First-principles data

Task: estimate the r2SCAN+SOC result for the MgTi2Ir2 (101) surface in P4/mbm (d_slab = 10.9 Å).
Answer: density of states within about 0.2 eV of the Fermi level 0.663 states/eV per atom

Task: estimate the HSE result for the Ir3CuAl4 (110) surface in P4/mmm (d_slab = 8.4 Å) (remark: doubtful).
Answer: density of states within about 0.2 eV of the Fermi level 0.298 states/eV per atom